Calculated properties

[r²SCAN] a-InGaZnO4 obtained at a quenching rate of 270 K ps⁻¹, O atom (bonded to 3 In; 3.57 Å from the defect) at interstitial H (charge +1; as a hydroxyl; nearest metals Zn at 2.6 Å, Ga at 2.7 Å, In at 2.7 Å, Zn at 2.7 Å and Zn at 2.8 Å) (remark: not checked against measurements; a learned potential made the glass; without the cell's charged background, about 0.2 eV higher per unit of positive charge; with the core hole its sign may differ): O 1s XPS binding energy shift (initial-state approximation) referenced to the mean of all O sites in the defect-free film = -0.42 eV, initial-state ΔBE(O 1s) vs. the same atom without the defect = -0.03 eV